crystal; space group; functional; result
Ta3O7F; Imm2, No. 44; r²SCAN; net spin moment 0.00 Bohr magnetons per atom
BiOF; Cmcm; r²SCAN+D4; formation enthalpy -1.95 eV atom⁻¹